## vanadium chromium gallium carbide (V3CrGa2C2) in P3m1
r²SCAN results
total magnetic moment per atom: 0.00 μ_B/atom

## potassium palladium chromium oxide (KPdCr2O8) in P-3
r²SCAN results
total magnetic moment per atom: 0.00 μ_B/atom

## strontium yttrium nickel selenide (SrYNiSe3) in C2/m
r²SCAN results
total magnetic moment per atom: 0.00 μ_B/atom

## Ag3CoBr2Cl6 in P-1
r2SCAN+U results
total magnetic moment per atom: 0.32 μ_B/atom

## Na2YPuO6 in R3
r2SCAN+U results
total magnetic moment per atom: 0.00 μ_B/atom

## Rb2Zn3PuF12 in C2/m
r2SCAN+U results
total magnetic moment per atom: 0.22 μ_B/atom

## Ni5Cr(PO4)6 in R3
r2SCAN+U results
total magnetic moment per atom: 0.00 μ_B/atom

## Ce2CoIn8 intermetallic in P4/mmm
r²SCAN results
total magnetic moment per atom: 0.00 μ_B/atom